First-principles data

o-HfO₂ in Pca2₁, Al_{Hf}-N_{O}, charge +1, spin 1/2, on the O site with 3 Hf at a mean 2.10 Å, about C1 symmetry, nucleus: Hf with 6 O at 2.03 to 2.20 Å and 1 N at 2.34 Å, 2.34 Å from the atom with the most spin by PBEsol on HSE06 geometries (remark: the electron may be partly the host's own) -> Voronoi atomic spin population ρ -0.007 electrons
4H-SiC in P6₃mc, Ga_{Si}-Hᵢ, 4H polytype, charge -1, spin 1/2, on the quasi-cubic site of Si, about Cs symmetry, nucleus: C with 3 Si at 1.85 to 1.87 Å, 1 Ga at 2.01 Å and 1 H at 2.07 Å, 2.07 Å from the atom with the most spin, mean of 2 alike by r²SCAN on HSE06 geometries (remark: this charge is never the stable one) -> Voronoi atomic spin population ρ 0.046 electrons